Simulation summary

According to r2SCAN, for the best-conducting or the mean polarisation, orthorhombic Al3 In1 La4 (space group Amm2, No. 38) (wavelength: 633, thickness: 10) has an energy of the lowest plasmon for the best-conducting or the mean polarisation of 11.85 eV. At the r2SCAN with independent particles and HSE06's gap, where absorption reaches 1 per μm level, monoclinic Br6 K1 Rb1 (space group P2/m, No. 10) (remark: by direct transitions alone, 0.26 eV above the indirect gap) shows a photon energy at which absorption reaches 1 per μm of 3.53 eV. At the DFT (r2SCAN) level, monoclinic Na1 Sb1 Te2 (space group C2/c, No. 15) shows a static dielectric constant of 45.3. According to a learned potential, harmonic, on a structure that the potential relaxed and DFT didn't, SrZn2Sb2 (space group P-3m1) (element: Sr) has a lowest optical phonon at Γ (negative if imaginary) by a learned potential of 48 cm⁻¹, a highest phonon at Γ without the LO shift by a learned potential of 175 cm⁻¹, a lowest phonon among the waves that double the cell (negative if imaginary) by a learned potential of 16 cm⁻¹, a most imaginary phonon (negative, or 0 if there is none) by a learned potential of 0 cm⁻¹, a top of the phonon spectrum by a learned potential of 191 cm⁻¹ and a mean phonon frequency by a learned potential of 117 cm⁻¹. At the DFT (r2SCAN) level, monoclinic Hf1 O4 Ti1 (space group P2/c, No. 13) shows a density of 7.26 g/cm³, an energy above competing phases of 19 meV/atom and a cohesive energy of 7.28 eV/atom. Measurements on Hf1 O4 Ti1 (Pbcn) find a density of 7.21 g/cm³. At the DFT (r2SCAN) level, hexagonal Cl13 Li4 Mg3 Na3 (space group P63, No. 173) (remark: without LO-TO splitting) shows a highest zone-center phonon of 432 cm-1. At the DD-r2SCANH with spin-orbit coupling level, tetragonal Cu1 Na1 Te1 (space group P4/nmm, No. 129) shows an excess of the least direct gap over the band gap by DD-r2SCANH of 0.00 eV. At the r2SCAN+rVV10 level, tetragonal Ba1 Mg2 Pb2 (space group P4/nmm, No. 129) shows a magnetic moment of 0.00 μB/atom.